SrB6 (Pm-3m): calculated and measured properties

Thermal expansion at 300 K: experiment: 6.7 10⁻⁶/K (CaB6 type, mean value) | calculated: DFT-PBEsol 4.64 10⁻⁶/K; PET-OMAD-S (machine-learned potential) 5.496 10⁻⁶/K
Density: experiment: 3.39 g/cm³ (288 K) | calculated: DFT-PBE 3.42 g/cm³; DFT-r2SCAN 3.44 g/cm³; DFT-PBEsol 3.478 g/cm³
Lattice constant a: experiment: 4.19 Å (cubic hexaboride); 4.2 Å (CaB6 type (D21)); 4.193 Å; 4.198 Å (CaB6 type, 300 K, X-ray diffraction) | calculated: DFT-r2SCAN 4.191 Å; LAK 4.205 Å; rev-vdW-DF2 4.182 Å; vdW-DF-cx 4.188 Å; HSE06+D3 4.147 Å; PBE0 4.182 Å; DFT-PBEsol 4.175 Å; r²SCAN0 4.179 Å; MS2 4.175 Å; SCAN 4.175 Å; DFT (LDA) 4.135 Å; AM05 4.174 Å; optB86b-vdW 4.187 Å; r²SCAN+D4 4.177 Å